compound & case & theory & remark & initial-state Ga 1s binding-energy shift (relative to its element's mean in the defect-free film) [eV] & initial-state Ga 1s binding-energy shift (relative to the same atom without the defect) [eV] \\
\hline
low-density amorphous InGaZnO$_{4}$ (4.75 g/cm³) & Ga atom (bonded to 5 O; to 4 O without the defect; 2.74 Å from the defect) at interstitial H (charge -1; as a hydroxyl; nearest metals Zn at 2.6 Å, In at 2.7 Å, Ga at 2.7 Å, Zn at 2.8 Å and Ga at 2.9 Å) & DFT (r2SCAN) & not checked against measurements; a learned potential made the glass; metals trap two of the electrons, and in HSE06 such forms are almost never as stable as charge +1; includes a lasting rearrangement of the glass; without the cell's charged background, about 0.2 eV higher per unit of positive charge; with the core hole its sign may differ & 0.01 & -0.25 \\